DFT results

cubic aluminum monophosphide, under +4.5% shear between [110] and [001] | r²SCAN+D3(BJ)-ATM | calculated energy band gap 1.65 eV; vs experiment: unstrained AlP (zincblende, F-43m): band gap = 2.42 eV (300 K, indirect)
ordered Cd0.4Hg0.6Te [R3m], (0001) in-plane biaxial strain of -3% | optB88-vdW | energy difference ΔE with respect to the unstrained lattice 12.90 meV atom⁻¹ | direction-averaged in-plane stress σ_ip (positive for tension) -1.906 GPa